DFT results

Within r²SCAN, a hafnium–oxygen defect pair (Hf(Al)–O(N)) in wurtzite aluminum nitride (No. 186) (net charge 0 e) (remark: such values missed their lab check, which had only other elements) is found to have an initial-state Al 2p binding-energy shift from the perfect crystal (mean over 2 atoms 2.2 Å from the defect's centre) of 0.28 eV, an initial-state Al 2p binding-energy shift from the perfect crystal (one atom 2.4 Å from the defect's centre) of -0.58 eV, an initial-state Al 2p binding-energy shift from the perfect crystal (one atom 2.6 Å from the defect's centre) of 0.07 eV and an initial-state Al 2p binding-energy shift from the perfect crystal (mean over 2 atoms 3.7 Å from the defect's centre) of 0.08 eV.